Computed values

Formula, System, Method, Remark, Lowest-formation-energy charge state with the Fermi level at the valence band edge of 4H-SiC [e], Equilibrium defect charge with EF aligned to the bottom of the conduction band of 4H-SiC [e]
near-interface B_C in SiO₂/4H-SiC (polar faces), "depth 1.3 Å in the 4H-SiC, SiO₂ on Si-face (0001), interface 1", TASK, one site in one model; shallow levels aren't counted, 0.00, -1